DFT results

Formula, Symmetry, Method, Remark, Total magnetic moment per atom [μB/atom]
orthorhombic La3GaP4, #26, r2SCAN+rVV10, -, 0.00
Y2AgIn2, P21/m, r²SCAN, -, 0.00
CsBAsO4F, P213, HSEsol, -, 0.00
triclinic CoSnWO6, #2, r2SCAN+U+rVV10, -, 0.00
Cs2Te, P63/mmc, r2SCAN+rVV10, -, 0.00
monoclinic Ni2PdSnO5, #8, r2SCAN+U+rVV10, -, 0.00
orthorhombic MnInO(AsO4), #58, r2SCAN+U+rVV10, -, 0.00
orthorhombic In2SnO5, #62, r2SCAN+rVV10, -, 0.00
monoclinic C6ON4Se4, #8, HSE06+D3, -, 0.00
monoclinic AgO, -, HSE, -, 0.00
orthorhombic RuIr2O7, #18, r2SCAN+rVV10, -, 0.00
orthorhombic WRuIr2, #63, r²SCAN, -, 0.00
orthorhombic MgB4O7, #31, r2SCAN+rVV10, -, 0.00
monoclinic NaYbScS3, #12, HSE, -, 0.00
orthorhombic Ti5C2S, #63, r²SCAN, -, 0.00
tetragonal Nb5B3, #140, r²SCAN, -, 0.00
orthorhombic RuRe2O6, #60, r²SCAN, -, 0.00
trigonal Al2HfSe5, #156, r2SCAN+rVV10, -, 0.00
monoclinic Y2TiN2, #8, r²SCAN, -, 0.00
monoclinic Y2CoMn3O8, #6, r²SCAN, -, 0.00
La2Nb2O7, Fd-3m, r²SCAN, the magnetic order is undecided, 0.00
ilmenite-type CaSnO3, -, HSE, -, 0.00
rhombohedral NaSrI3, #148, r²SCAN, -, 0.00
monoclinic LiV3O8, #11, r2SCAN+rVV10, -, 0.00
monoclinic Mg2Ga2O5, #10, r²SCAN, -, 0.00
tetragonal Mn8Cu3Ga5, #123, r²SCAN, -, 0.00
Cu4O, C2/c, r²SCAN, -, 0.03
orthorhombic Fe2AlVO6, #33, r2SCAN+U, -, 0.00
rhombohedral YCuTe2, #166, r2SCAN+rVV10, -, 0.00
monoclinic Zn2InCrS5, #14, r2SCAN+rVV10, the magnetic order is undecided, 0.33
orthorhombic Ru2VO7, #62, r2SCAN+rVV10, -, 0.00
hexagonal CuFeIn2O5, #187, r2SCAN+U, -, 0.00